PET-MAD-S 1.6 (machine-learned potential) run on Tl2HfSe3 in P21/m, no. 11, (010) facet, d_slab = 4.0 Å finished: surface energy = 0.29 J/m²